{"compound": "gallium phosphide", "system": "As interstitial", "method": "DD-RSH-CAM", "remark": "the guest may have taken a host atom's site", "shortest As–Ga separation, defect charge 0 [Å]": 2.39}